DFT results

crystal & space group & case & measured & method & remark & result \\
\hline
beta′-MoO3 & P21/c & Sn substituting for Mo (site 1 of 2), 1 in 8 & - & HSE06 hybrid DFT & doubtful & net magnetic moment of the simulation cell (spin only) 0.500 μB; maximum site-projected spin moment 0.082 μB \\
tetragonal CoPtNi₃Al₃ & P4mm, no. 99 & neutral Va_Al defect (site 1 of 3), vs. pure elements, 32 atoms/cell & - & r²SCAN+rVV10 & - & ΔEf 2.53 eV \\
Ca6Sc2Cu3Au5 & I4mm & - & - & r2SCAN meta-GGA & - & density 7.160 g/cm3; mean nearest-neighbour distance 2.986 Å; lattice constant a 4.949 Å; c lattice constant 28.52 Å; mean separation ⟨d⟩ between gold and its 8 closest neighbors 3.035 Å; mean separation ⟨d⟩ between copper and its 8 closest neighbors 3.042 Å \\
orthorhombic molybdenum triiodide & Pmmn, no. 59 & neutral Va_I defect (site 3 of 4), 32-atom host supercell & - & r²SCAN+rVV10 & - & net magnetic moment of the simulation cell (spin only) 1 μB; maximum site-projected spin moment 2.539 μB \\
orthorhombic Y₂Co₂Ga & Cmmm, no. 65 & - & - & DFT (PBEsol) & - & average DOS within approximately ±0.2 eV of the Fermi level 0.990 states/eV per atom; spin polarisation of the electronic states near the Fermi level -5.29 %; isotropic shear modulus μ (Hill approximation) 40.34 GPa; isotropic Young's modulus in the Voigt–Reuss–Hill (VRH) scheme 105.3 GPa; maximum site-projected spin moment 0.320 μB; VRH Poisson's ratio 0.305 \\
tetragonal Ti₅ZnSb₂ & I4/mcm, no. 140 & (100) surface plane, thickness t = 10.4 Å & - & r²SCAN+SOC & - & calculated bandgap 0.00 eV \\
tetragonal ordered In₀.₅Ga₀.₅Sb & I4̄2d, no. 122 & (110) surface plane, thickness t = 13.4 Å & bulk In0.5Ga0.5Sb (alloy, F-43m): band gap = 0.43 eV & HSE06 hybrid DFT & - & calculated Eg^dir 1.144 eV \\
orthorhombic Mg₃La₂YAg₃ & Amm2, no. 38 & - & - & r2SCAN meta-GGA & - & formation energy per atom -0.28 eV atom⁻¹ \\